Formula; Case; Theory; Remark; Metastable (0/-) thermodynamic transition level above the valence band edge [eV]; Metastable (0/-) thermodynamic transition level below the conduction band edge [eV]
rhombohedral perovskite AlLaO₃; Ca–N complex (Ca_{La}–N_{O}); HSE06; the host may rearrange around Ca_La–N_O(0); 1.61; 3.86